Computed values

When an O atom (bonded to 2 In and 1 Ga; 2.49 Å from the defect) at an O vacancy (charge +2; the missing O was bonded to 2 In and 2 Zn; nearest metals In at 2.2 Å, In at 2.4 Å, Zn at 2.7 Å, Zn at 2.9 Å and Zn at 3.1 Å) in amorphous InGaZnO4 quenched at 270 K/ps is calculated with LAK on r2SCAN geometries (remark: such values missed their lab check; a learned potential made the glass), the quadrupole coupling C_Q of ¹⁷O is 4.07 MHz.